First-principles data

Mg₂Zr₃O₈ (P6₃mc), neutral V_Zr defect, 26-atom cell; PBE; total magnetic moment per cell: 4.002 μB; maximum atom-resolved spin moment: 0.694 μB